First-principles data

Task: estimate the r2SCAN on r2SCAN+rVV10 geometries result for a surface O atom (bonded to H and 2 Al; donating an H bond to Br; 2.4 Å below the adsorbate-free surface's top heavy atom) beside reacted HBr (split into Br (with no bond to the surface) and H (on O)) on OH-terminated amorphous Al₂O₃ (7.2 OH nm⁻²) (surface coverage 0.90 nm⁻²) (remark: one small patch, and a learned potential made the glass; the surface is metastable, as it has a lower form; other products may be lower).
Answer: ground-state Bader charge of O -1.54 e and Bader atomic charge q(O) in the core-hole final state, hole charge counted -0.92 e

Q: What does RPBE//r2SCAN+rVV10 give for the reaction 1/2 F2(g) → F(surface) on initially bare AlN(10-10), after adsorbing 6.5 F per nm² (0.93 nm² cell) (remark: not checked against measurements; a rebuilt layer, which a real surface needn't reach)?
A: The avg. reaction energy, zero to current coverage is -4.01 eV and the incremental reaction energy, averaged from 4.3 per nm² up to this coverage is -4.25 eV.

Q: What does rev-vdW-DF2 give for benzene adsorbed on bare NiSi(010), in the setting Pnma, whose b is the shortest axis (coverage 0.89 per nm², intact) (remark: may include a relaxation of the slab itself; the thin slab distorts; the surface is metastable, as it has a lower form)?
A: The shortest bond from adsorbate C to surface Ni is 2.11 angstrom.

Task: estimate the r2SCAN+rVV10 result for the etch step (*O)2SiF2 + CH2F2(g) → (*O)SiF3 + *OCH2F (CH2F2 breaking the Si-O back bond; once the site has reacted with 1 HF) on single-silanol-terminated (101) surface of α-cristobalite SiO₂ with a hydroxyl density of 4.9 nm⁻² (A_cell = 1.63 nm²) (remark: charges from the smooth valence density).
Answer: total Bader charge of the gas-derived atoms at the transition state -0.05 e and overall Bader (AIM) charge on the atoms of gas-phase origin with the products adsorbed on the surface -0.24 e

Q: What does scalar-relativistic r2SCAN give for an isolated neutral Mn–Kr atom pair (Kr → Mn (at rest), vs. E_lab, classical scattering on the repulsive part of V(r), lowest state found) (remark: not checked against measurements)?
A: The S_n at 253 eV is 477 eV Å², the S_n at 758 eV is 875 eV Å², the S_n at 2525 eV is 1550 eV Å² and the S_n at 7576 eV is 2310 eV Å².

Task: estimate the RPBE//rev-vdW-DF2 result for CH3CH2CH3 adsorbed on Co(0001) (remark: the same calculation in rev-vdW-DF2 missed its lab check).
Answer: surface binding energy of the adsorbate, E_b (negative if bound) 0.23 eV and formation energy with CH₄(g) and H₂(g) as reference states 1.83 eV

Task: estimate the r2SCAN + one-dimensional multiphonon theory with HSE06 coupling result for Cr incorporated on the In sublattice (CrIn) in bixbyite In₂O₃ (In site with 6 O ligands, mean bond length 2.18 Å, net spin moment 2 μB when the charge is +1 and 3 μB when it is 0, metastable geometry at charge +1) (remark: the host also self-traps holes; from an extrapolated curve; near or past the s-wave limit, so it only shows fast capture; such values missed their lab check badly, and real capture can be far faster).
Answer: hole trapping cross-section at 300 K, direct multiphonon mechanism, trap charge 0 before capture 1.8e-14 cm²

Task: estimate the r2SCAN+rVV10 result for the reaction ZrCl4 → ZrCl3* + Cl* (dissociative adsorption) on bare Si(100), with buckled dimers (p(2×2)) (A_cell = 1.18 nm²) (remark: its k-points omit Γ, so the gap may be too wide).
Answer: highest occupied orbital energy E_HOMO of the unreacted slab (vacuum level at zero) -5.35 eV and position of the initial slab's lowest empty electronic state relative to E_vac -4.90 eV

Q: What does r²SCAN give for a freestanding 1.21-nm-diameter nanowire oriented along the [100] direction of NiSi₂ (space group Fm-3m, #225) (wire stoichiometry Ni₁₆Si₃₂, 48 atoms in the 1D unit cell)?
A: The broken-bond fraction of the ideal bulk-truncated structure (bulk bonds ≤ 2.8 Å) is 19 % and the proportion of under-coordinated atoms in the unrelaxed, as-cut geometry is 58 %.

Q: What does RPBE//rev-vdW-DF2 give for the elementary step NH₃* → NH₂* + H* over Ru(0001) in the presence of 1.3 adsorbed PhEt molecules per nm² (1.59 nm² cell, PhEt: ethylbenzene) (remark: not checked against measurements)?
A: The energy change of the surface reaction, each species adsorbed on its own is -0.02 eV.

Task: estimate the transition-state theory on ωB97M-V//r2SCAN+rVV10 result for HfCl4 adsorbed on a full inhibitor layer of butanethiol (bound by BuSH + OH* → C4H9S* + H2O; 3.3 per nm²), less one molecule per cell, on amorphous HfO2 with 6.7 OH per nm² (1.19 nm² cell, gas at 10 Pa) (remark: not checked against measurements; one patch of a glass that a learned potential made; with estimated vibrations).
Answer: log₁₀ of the equilibrium fractional surface coverage of the undissociated molecule at 250 °C, reactions excluded 0.0

Q: What does B3LYP-D4/C-PCM give for the third transition state in the aqueous cleavage of the Si-N bond of Si(NH2)2F-NHSiH3 (a cluster model of silicon nitride) by acid hydrolysis with H3O⁺ (2 further explicit waters, etchant at 1 mol/L, associative path; at this point: Si-O forms)?
A: The distance between the central Si and the leaving N is 1.717 angstrom, the imag. freq. (abs. value) is 79 cm⁻¹, the forming Si–O bond distance is 2.958 angstrom and the attack angle relative to the bond to the leaving group is 177 degrees.